Computed values

At the PBE0-D3(BJ)//ωB97X-D3(BJ) level, gaseous CoCp(CO)(NCMe)⁺ (doublet, cation of: (acetonitrile)(carbonyl)(cyclopentadienyl)cobalt) shows an electronic energy of the quartet relative to the doublet of 0.52 eV.
At the PBE0-D3(BJ)//ωB97X-D3(BJ) level, gaseous Co(acac)(C2H4)⁻ (doublet, anion of: (acetylacetonato)(ethylene)cobalt) shows an electronic energy of the quartet relative to the doublet of 0.12 eV.